MS2 run on BaSr2CaPd (P4/mmm) finished: electronic DOS in a window of about ±0.2 eV centered on the Fermi energy = 0.845 states/eV per atom
vdW-DF3-opt1 run on Rh1 Ti3 Zn2 (P4mm, #99) finished: electronic DOS in a window of about ±0.2 eV centered on the Fermi energy = 0.709 states/eV per atom
HSE12+SOC run on PtAu2 (I4/mmm) finished: electronic DOS in a window of about ±0.2 eV centered on the Fermi energy = 0.306 states/eV per atom, ⟨v_F⟩ = 10.94 10⁵ m/s
LDA run on Ge1 Zn2 (Fm-3m, #225) finished: electronic DOS in a window of about ±0.2 eV centered on the Fermi energy = 0.204 states/eV per atom, ⟨v_F⟩ = 10.49 10⁵ m/s, Voigt–Reuss–Hill shear modulus = 14.86 GPa, Hill Young's modulus E_H = 41.98 GPa, C11 = 92.20 GPa, C12 = 73.63 GPa
r²SCAN+rVV10 run on Se3 Te1 V1 Zr1 (P3m1, #156) finished: electronic DOS in a window of about ±0.2 eV centered on the Fermi energy = 0.371 states/eV per atom, spin polarisation near the Fermi level = 74.26 %, maximum local spin moment = 1.526 Bohr magnetons
HSE06 run on Hf1 Mn1 Pd1 Rh1 (F-43m, #216) finished: electronic DOS in a window of about ±0.2 eV centered on the Fermi energy = 0.519 states/eV per atom, spin polarisation near the Fermi level = 4.38 %, maximum local spin moment = 4.473 Bohr magnetons
HISS+SOC run on Ga5 Nb2 Zn1 (Cmmm, #65), using the Hf₂ZnGa₅ cell parameters finished: electronic DOS in a window of about ±0.2 eV centered on the Fermi energy = 0.239 states/eV per atom
HSE06 run on C1 Ge6 Si1 (P3m1, #156), +1.5% biaxial strain in (0001), no Poisson relaxation finished: electronic DOS in a window of about ±0.2 eV centered on the Fermi energy = 0.064 states/eV per atom, strain energy = 5.717 meV atom⁻¹, avg. in-plane stress (+ = tension) = 2.966 GPa
LDA run on Rh1 Zr1 (Pnma, #62) finished: electronic DOS in a window of about ±0.2 eV centered on the Fermi energy = 0.547 states/eV per atom
HSE06 run on Ag1 Cu1 Sc1 Y1 (P4mm, #99), using the YScAuAg cell parameters finished: electronic DOS in a window of about ±0.2 eV centered on the Fermi energy = 0.560 states/eV per atom, ⟨v_F⟩ = 5.028 10⁵ m/s
TM run on B20 PdGa, using the PdAl cell parameters finished: electronic DOS in a window of about ±0.2 eV centered on the Fermi energy = 0.267 states/eV per atom
HSE03 run on Ta3Mn (Cmmm) finished: electronic DOS in a window of about ±0.2 eV centered on the Fermi energy = 0.626 states/eV per atom, ⟨v_F⟩ = 5.823 10⁵ m/s